Ba4Ti6HO13 (I4/mmm) / r²SCAN / K_0: 150 GPa
ZnFe5O9 (#14) / r2SCAN+U / K_0: 199 GPa
NbTe2 (P63/mmc) / r2SCAN+rVV10 / K_0: 34 GPa
Li4Co5Ge3O16 (#3) / r2SCAN+U / K_0: 166 GPa
Fe2Co2BAs2 (#87) / r²SCAN / K_0: 115 GPa
SrRh3O6 (#12) / r²SCAN / K_0: 108 GPa
KLiSi10O21 (#13) / r²SCAN / K_0: 41 GPa
Sn2Te5 (#12) / r2SCAN+rVV10 / K_0: 20 GPa
AlHf2TaN4 (P63mc) / r²SCAN / K_0: 251 GPa
TbPdTl (#189) / r²SCAN / K_0: 93 GPa
Rb2Bi6O3S6Cl2 (#2) / r2SCAN+rVV10 / K_0: 39 GPa
Mg13Cd4Al12 (#217) / PBEsol / K_0: 54 GPa
MgAl2GeAs4 (#121) / r²SCAN / K_0: 68 GPa
CaBe2Ge2-type LaNi2As2 / r²SCAN / K_0: 124 GPa
Hf5Ti2N8 (#71) / r²SCAN / K_0: 256 GPa
Nb3Mn2Si3 (#63) / r²SCAN / K_0: 172 GPa